formula & space group & system & method & remark & conduction band minimum below the vacuum level [eV] & measured \\
\hline
HfRe$_2$S$_3$Se$_3$ & - & nanosheet & SCAN & doubtful & 4.85 & - \\
SnO & No. 31 & nanosheet, 3 layers & HSE06@PBE & - & 3.03 & SnO (P4/nmm): electron affinity = 3.8 eV (printed film about 4 nm thick, UPS) \\
3R-MoSSe & No. 160 & nanosheet, 2 layers & PBE+rVV10L & doubtful & 5.00 & - \\
(0001)-oriented Zn$_2$Ti$_3$O$_8$ surface & No. 166 & 9.4 Å film & RPBE & - & 4.02 & - \\
HfZrN$_2$I$_2$ & No. 160 & nanosheet, 3 layers & PBE+D3(BJ) & doubtful & 4.18 & - \\
Si & Ia-3 & (110) surface, 9.3 Å film, hydrogen-capped & rSCAN & - & 3.96 & - \\
Ga$_2$TeSe & No. 186 & nanosheet, 4 layers & r²SCAN+D3(BJ) & doubtful & 3.64 & - \\
(11$\bar{2}$0)-oriented CdZnSSe surface & No. 156 & 6.1 Å film & DFT-PBEsol & - & 4.00 & - \\
(110)-oriented CsCl-type CsH surface & - & 10.9 Å film & DFT-PBEsol & - & 0.72 & - \\
(100)-oriented GeSiO$_4$ surface & No. 65 & 6.1 Å film & HSE06@PBE & - & 4.65 & - \\
Bi$_3$SbTe$_6$ & - & Se dopant on a Te site (SeTe) (site 3 of 6) in a sheet, 1 in 12 & PBE0@PBE & - & 4.12 & - \\
(11$\bar{2}$0)-oriented SnSiGe$_2$ surface & No. 156 & 8.3 Å film, hydrogen-capped & DFT-PBE & - & 3.45 & - \\